When the neutral complex [CrO2(C6H7O7)(OH)] in water (tetrahedral, singlet, ligand bound by 1 alcohol O, protonated at carboxyl O ×3; ligand, in any protonation state: citrate) is calculated with ωB97M-V/SMD//B3LYP-D4 with no outer waters, the Cr partial atomic charge (IAO) is 1.47 e, the IAO-based charge of coordinated citrate is -0.30 e, the mean IAO partial charge per oxo oxygen is -0.44 e, the hydroxo ligand charge q(OH) from IAO population analysis is -0.28 e and the net atomic charge of the most positive H from IAO population analysis is 0.439 e.